HSE06 predicts that N₂TeTi₂ (P3̄m1, No. 164) has a stiffness matrix element C33 of 197.2 GPa, a stiffness matrix element C44 of 77.17 GPa, a VRH Poisson's ratio of 0.286, a polycrystalline longitudinal sound velocity of 6.210 km/s, a S-wave velocity of the polycrystalline material of 3.401 km/s and a Debye characteristic temperature from elastic data of 468.2 K.
PBEsol predicts that AlMo₅W₄ (P4/mmm, No. 123) has a stiffness matrix element C33 of 393.8 GPa, a stiffness matrix element C44 of 94.59 GPa, a VRH Poisson's ratio of 0.310, a polycrystalline longitudinal sound velocity of 5.577 km/s, a S-wave velocity of the polycrystalline material of 2.925 km/s and a Debye characteristic temperature from elastic data of 391.5 K.